compound	space group	measured	theory	remark	result
PdNiTe4	P2/m, No. 10	-	PBEsol	doubtful	formation energy from the elements -0.27 eV atom⁻¹
NbMoSe4	P-6m2, No. 187	-	GFN1-xTB (tight binding)	-	volume per atom 18.8 Å3/atom
Au	I4/mmm	Au (native gold, Fm-3m): density = 19.3 g/cm³	PBEsol	-	a 3.455 Å; cell parameter along the c axis 2.874 Å; ρ_calc 19.07 g cm⁻³; mean distance to the closest neighbouring atom 2.834 Å; average distance from Au to its 10 nearest neighbors 2.842 Å
B1 silver(I) chloride	-	-	LDA	-	hole conductivity effective mass (directional harmonic mean) 0.666 m₀